DFT results

## CHOH/θ-CuAl2(001) (Al-terminated)
r2SCAN+rVV10//rev-vdW-DF2 results
remark: the same calculation in rev-vdW-DF2 missed its lab check
formation energy (against CH4(g), H2O(g) and H2(g)): 0.87 eV

## atomic N adsorbed on Si-terminated tetragonal MoSi2(112) precovered with 9.7 N per nm², supercell area of 1.24 nm²
rev-vdW-DF2 results
remark: this method missed its lab check on clean surfaces; the surface itself rearranges; the layer rearranges into a lower form than its reference; the layer has a lower arrangement that the search missed; may include a further rebuilding of the surface
formation energy (against NH3(g) and H2(g)): 0.28 eV
change in adsorption energy from the clean surface (positive if weaker): 0.39 eV

## substitutional F at the O site in a-InGaZnO with In:Ga:Zn = 3:1:1, in place of an O atom that was bonded to Zn at 2.00 and 2.06 Å and In at 2.12 and 2.21 Å, Fermi level at the bottom of the conduction band, with 1/2 F2 and 1/2 O2 as references
DD-PBE0 results
remark: a learned potential made the glass; not checked against measurements; one site in one model
formation energy (charge +1): -0.81 eV
formation energy (charge -1): 0.36 eV

## NH2 adsorbed on the (110) face of molybdenum already covered with 2.3 cyclopentadienyl ligands per square nanometer, supercell area of 1.75 nm²
optB88-vdW//rev-vdW-DF2 results
remark: the same calculation in rev-vdW-DF2 missed its lab check on clean surfaces
formation energy (against NH3(g) and H2(g)): -1.15 eV

## substitutional N at the O site in a-InGaZnO with In:Ga:Zn = 3:2:1, in place of an O atom that was bonded to Ga at 1.88 and 1.89 Å and In at 2.25 and 2.29 Å, Fermi level at the bottom of the conduction band, with 1/2 N2 and 1/2 O2 as references
DFT-HSE06 results
remark: a learned potential made the glass; not checked against measurements, and a related check on crystals missed; one site in one model
formation energy (charge +1): 5.52 eV
formation energy (charge -1): 3.88 eV

## SiH2OC(CF3)(CHC(CF3)(O)) on Ru(0001)
optB88-vdW//rev-vdW-DF2 results
remark: the same calculation in rev-vdW-DF2 missed its lab check
formation energy (against H2O(g), CH4(g), SiH4(g), HF(g) and H2(g)): 5.47 eV

## amorphous InGaZnO4 with one O atom replaced by N, O site with Ga–O = 1.91 Å and In–O = 2.14, 2.26, 2.33 Å before defect formation, E_F = E_CBM, chemical potentials from ½N2 and ½O2
DFT-HSE06 results
remark: a learned potential made the glass; not checked against measurements, and a related check on crystals missed; one site in one model
formation energy (charge +1): 6.33 eV
formation energy (charge -1): 4.02 eV

## F at an interstitial site in amorphous In-Ga-Zn oxide (In:Ga:Zn = 2:1:2 at. ratio), site where it relaxes to a fluoride ion in the -1 charge state, F coordinated to Zn (1.95 Å) and In (2.09 Å), Fermi level at the CBM, relative to ½F2
DFT-HSE06 results
remark: a learned potential made the glass; not checked against measurements; one site in one model
formation energy (charge -1): -2.46 eV

## atomic Zr adsorbed on Si-terminated ZrSi2(021) (axes c < a < b)
optB88-vdW//rev-vdW-DF2 results
remark: the same calculation in rev-vdW-DF2 missed its lab check
formation energy (against Zr(s)): -0.37 eV

## Al/Ni-terminated NiAl(110) surface with adsorbed Al(CH3CH(CH2)CH3)Cl
r2SCAN+rVV10//rev-vdW-DF2 results
remark: the same calculation in rev-vdW-DF2 missed its lab check
formation energy (against Al(s), CH4(g), HCl(g) and H2(g)): 0.16 eV

## CH2C(CH2)N adsorbed on the Si-terminated TaSi2(10-12) surface
RPBE//rev-vdW-DF2 results
remark: the same calculation in rev-vdW-DF2 missed its lab check
formation energy (against CH4(g), NH3(g) and H2(g)): 3.84 eV

## AlHCp adsorbed on Al/Rh-terminated RhAl(110)
optB88-vdW//rev-vdW-DF2 results
remark: the same calculation in rev-vdW-DF2 missed its lab check; some starts fell apart, so it may be short-lived
formation energy (against Al(s), CH4(g) and H2(g)): 3.82 eV

## Al(CH3CH(CH2)CH3)(N(CH3)2) adsorbed on Al-terminated γ-TiAl(110)
RPBE//rev-vdW-DF2 results
remark: the same calculation in rev-vdW-DF2 missed its lab check
formation energy (against Al(s), CH4(g), NH3(g) and H2(g)): 4.33 eV

## CH3CH2CH2 on the mixed cobalt/silicon-terminated CoSi2 (110) surface
optB88-vdW//rev-vdW-DF2 results
remark: the same calculation in rev-vdW-DF2 missed its lab check
formation energy (against CH4(g) and H2(g)): 1.21 eV

## CH3CH(CH)NC(CH3)NCH(CH)CH3/Co(0001) adsorption system
rev-vdW-DF2 results
remark: this method missed its lab check
formation energy (against CH4(g), NH3(g) and H2(g)): 7.04 eV

## Rh(EtCp)(CO) adsorbed on Rh(111)
r2SCAN+rVV10//rev-vdW-DF2 results
remark: the same calculation in rev-vdW-DF2 missed its lab check; the slab's lower magnetic state isn't used
formation energy (against Rh(s), CH4(g), H2O(g) and H2(g)): 7.46 eV

## an O vacancy near the interface of HfO2/SiO2 on Si(110), 1.5 Å into the amorphous HfO2 from interface 2, the first interface of SiO2 with HfO2, at a site bonded to 3 Hf, Fermi level at the VBM of Si, against O2 molecules
HISS results
remark: one site in one model; not checked against measurements
formation energy (charge +1): 5.32 eV
formation energy (charge 0): 6.28 eV

## Zn(dmap) adsorbed on Cu(111), dmap: 1-dimethylamino-2-propoxide
RPBE//rev-vdW-DF2 results
remark: the same calculation in rev-vdW-DF2 missed its lab check
formation energy (against Zn(s), CH4(g), H2O(g), NH3(g) and H2(g)): 5.55 eV

## cyclo[CH2CH2CH2CHCH2CH2CHCH] adsorbed on Ir(211)
RPBE//rev-vdW-DF2 results
remark: the same calculation in rev-vdW-DF2 missed its lab check
formation energy (against CH4(g) and H2(g)): 7.85 eV

## Hf(HBr)NBr adsorbed on Hf/N-terminated HfN(100)
RPBE//rev-vdW-DF2 results
remark: the same calculation in rev-vdW-DF2 missed its lab check; the program warned about an electronic state
formation energy (against Hf(s), HBr(g), NH3(g) and H2(g)): -1.95 eV

## Me-amd adsorbed on Sc/Si-terminated ScSi(010) (axes c < a < b), Me-amd: N,N'-dimethylacetamidinate
RPBE//rev-vdW-DF2 results
remark: the same calculation in rev-vdW-DF2 missed its lab check; the program warned about an electronic state
formation energy (against CH4(g), NH3(g) and H2(g)): 3.73 eV

## substitutional F at the O site in a-InGaZnO with In:Ga:Zn = 2:2:1, O site initially coordinated by four In (2.10, 2.11, 2.16, 2.65 Å), Fermi level at the CBM, chemical potentials from ½F2 and ½O2
DD-PBE0 results
remark: a learned potential made the glass; not checked against measurements; one site in one model; includes a lasting rearrangement of the glass
formation energy (charge +1): -0.45 eV
formation energy (charge -1): -0.53 eV

## CNH on a C54 TiSi2(131) surface terminated by both Si and Ti atoms (indexed with a < b < c)
r2SCAN+rVV10//rev-vdW-DF2 results
remark: the same calculation in rev-vdW-DF2 missed its lab check
formation energy (against CH4(g), NH3(g) and H2(g)): 1.51 eV

## CH2NHC adsorbed on Ni-terminated δ-Ni2Si(100) (axes b < a < c)
rev-vdW-DF2 results
remark: this method missed its lab check
formation energy (against CH4(g), NH3(g) and H2(g)): 3.25 eV

## F_i in a-In-Ga-O (In:Ga = 1:1), fluoride bridging three In atoms when the charge is -1, In–F bonds 2.17 Å, 2.24 Å and 2.33 Å long, E_F at the conduction band bottom, F chemical potential taken from ½F2
DD-PBE0 results
remark: a learned potential made the glass; not checked against measurements; one site in one model
formation energy (charge -1): -3.22 eV

## Ni(111)-adsorbed Ni(CH3N(CH3)CH2CHN(CH3)CH3)Cl2
optB88-vdW//rev-vdW-DF2 results
remark: the same calculation in rev-vdW-DF2 missed its lab check; some starts fell apart, so it may be short-lived
formation energy (against Ni(s), CH4(g), NH3(g), HCl(g) and H2(g)): 2.61 eV

## Ir(CH2CHCH2)(CO) adsorbed on Si-terminated IrSi(011) (axes b < a < c)
RPBE//rev-vdW-DF2 results
remark: the same calculation in rev-vdW-DF2 missed its lab check
formation energy (against Ir(s), CH4(g), H2O(g) and H2(g)): 4.59 eV

## CHC adsorbed on the Si-terminated Mo3Si(110) surface
optB88-vdW//rev-vdW-DF2 results
remark: the same calculation in rev-vdW-DF2 missed its lab check
formation energy (against CH4(g) and H2(g)): 2.86 eV

## a-ZrO2/a-Al2O3 interface with a nearby oxygen vacancy, layer: amorphous Al2O3, distance from interface 2: 5.2 Å, bonded atoms: 3 Al, Fermi level: VBM of a-ZrO2, reference: O2 molecules
DFT-r2SCAN results
remark: one site in one model; not checked against measurements
formation energy (charge +1): 3.63 eV
formation energy (charge 0): 6.42 eV

## CH3CCHCCH on the mixed nickel/silicon-terminated NiSi (111) surface
r2SCAN+rVV10//rev-vdW-DF2 results
remark: the same calculation in rev-vdW-DF2 missed its lab check
formation energy (against CH4(g) and H2(g)): 4.77 eV

## O_i in a-In-Zn-O (In:Zn = 2:1), where, in charge state 0, a peroxide bond joins an O bound to Zn (2.08 Å) and In (2.18, 2.44 Å) with an O bound to In (2.26, 2.27 Å), E_F at the conduction band bottom, referenced to half the energy of O2
HSE06 (relaxed in HSE06) results
remark: a learned potential made the glass; not checked against measurements, and a related check on crystals missed; one site in one model
formation energy (charge 0): 1.20 eV